First-principles data

Task: estimate the r²SCAN+rVV10 result for an isolated slab with 5 metal-atom layers built from bulk ferroelectric Pca21 HfO2 in the (111) orientation (polar axis c, 1×2 cell, with 1 × (F⁻ added on the positive face and O replaced by F on the negative face) per 90 Å² cell) (remark: not checked against measurements).
Answer: spacing between cation layers 1 and 2 (counted from the polarization's positive face) 2.946 Å, spacing between cation layers 2 and 3 (counted from the polarization's positive face) 2.944 Å, spacing between cation layers 3 and 4 (counted from the polarization's positive face) 2.948 Å and spacing between cation layers 4 and 5 (counted from the polarization's positive face) 2.933 Å

Q: What does r²SCAN+rVV10 give for an m-ZrO2 (011) slab in vacuum (P21/c, 8 cation layers) (with 3 × (O added as a peroxide) on each face per 38 Å² cell) (remark: not checked against measurements)?
A: The spacing between cation layers 1 and 2 (counted from the surface, mean of both faces) is 1.503 Å, the spacing between cation layers 2 and 3 (counted from the surface, mean of both faces) is 2.138 Å, the spacing between cation layers 3 and 4 (counted from the surface, mean of both faces) is 1.592 Å and the spacing between cation layers 4 and 5 (counted from the surface, mean of both faces) is 2.135 Å.

Q: What does r²SCAN+rVV10 give for an isolated slab with 3 metal-atom layers built from bulk ferroelectric Pca21 Hf0.5Zr0.5O2 in the (001) orientation (polar axis c, Hf and Zr in alternate planes, with 1 × (OH⁻ added on the positive face and H⁺ added on the negative face) per 26 Å² cell) (remark: not checked against measurements)?
A: The spacing between cation layers 1 and 2 (counted from the polarization's positive face) is 2.448 Å and the spacing between cation layers 2 and 3 (counted from the polarization's positive face) is 2.477 Å.